Within RPBE + Boltzmann transport, LuSi (space group Cmcm) (remark: the same calculation in r2SCAN missed its lab check) is found to have an electrical resistivity due to phonon scattering at 673 K, current along a of 132 μΩ-cm, a ρ_b(673 K), phonon-limited of 81.2 μΩ-cm, a phonon-limited electrical resistivity along c at 673 K of 24.1 μΩ-cm and an average electrical resistivity over crystal directions at 673 K, phonon scattering only of 48.9 μΩ-cm.
ScCu2 (space group I4/mmm) was studied in RPBE + Boltzmann transport (remark: the same calculation in r2SCAN missed its lab check), where its electrical resistivity due to phonon scattering at 673 K, current along a equals 27.7 μΩ-cm, its phonon-limited electrical resistivity along c at 673 K equals 30.9 μΩ-cm and its average electrical resistivity over crystal directions at 673 K, phonon scattering only equals 28.7 μΩ-cm.
Within RPBE + Boltzmann transport, MoPt (space group Pmma) (remark: the same calculation in r2SCAN missed its lab check) is found to have an electrical resistivity due to phonon scattering at 673 K, current along a of 45.6 μΩ-cm, a ρ_b(673 K), phonon-limited of 40.2 μΩ-cm, a phonon-limited electrical resistivity along c at 673 K of 82.4 μΩ-cm and an average electrical resistivity over crystal directions at 673 K, phonon scattering only of 50.9 μΩ-cm.
Within r2SCAN + Boltzmann transport, Zr4Al3 (space group P6/mmm) (remark: this method missed its lab check) is found to have an electrical resistivity due to phonon scattering at 673 K, current along a of 72.5 μΩ-cm, a phonon-limited electrical resistivity along c at 673 K of 36.8 μΩ-cm and an average electrical resistivity over crystal directions at 673 K, phonon scattering only of 54.8 μΩ-cm.
Within r2SCAN + Boltzmann transport, Ni3Sn (space group P63/mmc) (remark: this method missed its lab check) is found to have an electrical resistivity due to phonon scattering at 673 K, current along a of 39.9 μΩ-cm, a phonon-limited electrical resistivity along c at 673 K of 16.0 μΩ-cm and an average electrical resistivity over crystal directions at 673 K, phonon scattering only of 26.6 μΩ-cm.
Within r2SCAN + Boltzmann transport, Ta2Si (space group I4/mcm) (remark: this method missed its lab check) is found to have an electrical resistivity due to phonon scattering at 673 K, current along a of 104 μΩ-cm, a phonon-limited electrical resistivity along c at 673 K of 64.8 μΩ-cm and an average electrical resistivity over crystal directions at 673 K, phonon scattering only of 86.8 μΩ-cm.
L10 PtZn (space group P4/mmm) was studied in PBEsol + Boltzmann transport (remark: the same calculation in r2SCAN missed its lab check), where its electrical resistivity due to phonon scattering at 673 K, current along a equals 8.23 μΩ-cm, its phonon-limited electrical resistivity along c at 673 K equals 5.45 μΩ-cm and its average electrical resistivity over crystal directions at 673 K, phonon scattering only equals 7.04 μΩ-cm.
D022 Al3Hf (space group I4/mmm) (D022 structure) was studied in PBEsol + Boltzmann transport (remark: the same calculation in r2SCAN missed its lab check), where its electrical resistivity due to phonon scattering at 673 K, current along a equals 23.7 μΩ-cm, its phonon-limited electrical resistivity along c at 673 K equals 25.4 μΩ-cm and its average electrical resistivity over crystal directions at 673 K, phonon scattering only equals 24.2 μΩ-cm.
ReBe2 (space group P63/mmc) was studied in r2SCAN + Boltzmann transport (remark: this method missed its lab check), where its electrical resistivity due to phonon scattering at 673 K, current along a equals 43.1 μΩ-cm, its phonon-limited electrical resistivity along c at 673 K equals 29.5 μΩ-cm and its average electrical resistivity over crystal directions at 673 K, phonon scattering only equals 37.4 μΩ-cm.
Within PBEsol + Boltzmann transport, 6R-CaSi2 (remark: the same calculation in r2SCAN missed its lab check) is found to have an electrical resistivity due to phonon scattering at 673 K, current along a of 51.2 μΩ-cm, a phonon-limited electrical resistivity along c at 673 K of 72.8 μΩ-cm and an average electrical resistivity over crystal directions at 673 K, phonon scattering only of 56.9 μΩ-cm.
Sc2RuIn (space group P4/mmm) was studied in r2SCAN with spin–orbit coupling + Boltzmann transport (remark: the same calculation in r2SCAN missed its lab check), where its electrical resistivity due to phonon scattering at 673 K, current along a equals 44.8 μΩ-cm, its phonon-limited electrical resistivity along c at 673 K equals 21.5 μΩ-cm and its average electrical resistivity over crystal directions at 673 K, phonon scattering only equals 32.9 μΩ-cm.
Pt2CuIn (space group P4/mmm) was studied in RPBE + Boltzmann transport (remark: the same calculation in r2SCAN missed its lab check), where its electrical resistivity due to phonon scattering at 673 K, current along a equals 25.2 μΩ-cm, its phonon-limited electrical resistivity along c at 673 K equals 14.7 μΩ-cm and its average electrical resistivity over crystal directions at 673 K, phonon scattering only equals 20.3 μΩ-cm.
Within PBEsol + Boltzmann transport, CaCu5 (space group P6/mmm) (remark: the same calculation in r2SCAN missed its lab check) is found to have an electrical resistivity due to phonon scattering at 673 K, current along a of 15.6 μΩ-cm, a phonon-limited electrical resistivity along c at 673 K of 8.89 μΩ-cm and an average electrical resistivity over crystal directions at 673 K, phonon scattering only of 12.5 μΩ-cm.
Within RPBE + Boltzmann transport, LuIr3B2 (space group P6/mmm) (remark: the same calculation in r2SCAN missed its lab check; the phonons aren't converged; the lattice has imaginary phonons at 295 K in one or more functionals; the mean free path is too short for Boltzmann transport to be reliable) is found to have an electrical resistivity due to phonon scattering at 673 K, current along a of 273 μΩ-cm, a phonon-limited electrical resistivity along c at 673 K of 61.6 μΩ-cm and an average electrical resistivity over crystal directions at 673 K, phonon scattering only of 127 μΩ-cm.
Pd2B (space group Pnnm) was studied in r2SCAN with spin–orbit coupling + Boltzmann transport (remark: the same calculation in r2SCAN missed its lab check), where its electrical resistivity due to phonon scattering at 673 K, current along a equals 25.3 μΩ-cm, its ρ_b(673 K), phonon-limited equals 18.9 μΩ-cm, its phonon-limited electrical resistivity along c at 673 K equals 55.1 μΩ-cm and its average electrical resistivity over crystal directions at 673 K, phonon scattering only equals 27.1 μΩ-cm.
Ta2AlC MAX phase (space group P63/mmc) was studied in PBEsol + Boltzmann transport (remark: the same calculation in r2SCAN missed its lab check), where its electrical resistivity due to phonon scattering at 673 K, current along a equals 24.9 μΩ-cm, its phonon-limited electrical resistivity along c at 673 K equals 123 μΩ-cm and its average electrical resistivity over crystal directions at 673 K, phonon scattering only equals 33.9 μΩ-cm.
Within r2SCAN + Boltzmann transport, ε1-Cu3Ge (space group Pmmn) (with lattice parameters ordered a < b) (remark: this method missed its lab check) is found to have an electrical resistivity due to phonon scattering at 673 K, current along a of 14.5 μΩ-cm, a ρ_b(673 K), phonon-limited of 17.6 μΩ-cm, a phonon-limited electrical resistivity along c at 673 K of 21.7 μΩ-cm and an average electrical resistivity over crystal directions at 673 K, phonon scattering only of 17.4 μΩ-cm.
Within r2SCAN with spin–orbit coupling + Boltzmann transport, YNi4B (space group P6/mmm) (remark: the same calculation in r2SCAN missed its lab check) is found to have an electrical resistivity due to phonon scattering at 673 K, current along a of 71.7 μΩ-cm, a phonon-limited electrical resistivity along c at 673 K of 25.2 μΩ-cm and an average electrical resistivity over crystal directions at 673 K, phonon scattering only of 44.4 μΩ-cm.
θ-CuAl2 was studied in RPBE + Boltzmann transport (remark: the same calculation in r2SCAN missed its lab check), where its electrical resistivity due to phonon scattering at 673 K, current along a equals 13.8 μΩ-cm, its phonon-limited electrical resistivity along c at 673 K equals 12.8 μΩ-cm and its average electrical resistivity over crystal directions at 673 K, phonon scattering only equals 13.4 μΩ-cm.
Within r2SCAN with spin–orbit coupling + Boltzmann transport, CaPt5 (space group P6/mmm) (remark: the same calculation in r2SCAN missed its lab check) is found to have an electrical resistivity due to phonon scattering at 673 K, current along a of 68.2 μΩ-cm, a phonon-limited electrical resistivity along c at 673 K of 47.6 μΩ-cm and an average electrical resistivity over crystal directions at 673 K, phonon scattering only of 59.6 μΩ-cm.
Within PBEsol + Boltzmann transport, YAu2 (space group I4/mmm) (remark: the same calculation in r2SCAN missed its lab check) is found to have an electrical resistivity due to phonon scattering at 673 K, current along a of 25.0 μΩ-cm, a phonon-limited electrical resistivity along c at 673 K of 21.0 μΩ-cm and an average electrical resistivity over crystal directions at 673 K, phonon scattering only of 23.5 μΩ-cm.
SrAg2Si2 (space group I4/mmm) was studied in r2SCAN with spin–orbit coupling + Boltzmann transport (remark: the same calculation in r2SCAN missed its lab check), where its electrical resistivity due to phonon scattering at 673 K, current along a equals 29.5 μΩ-cm, its phonon-limited electrical resistivity along c at 673 K equals 18.9 μΩ-cm and its average electrical resistivity over crystal directions at 673 K, phonon scattering only equals 24.9 μΩ-cm.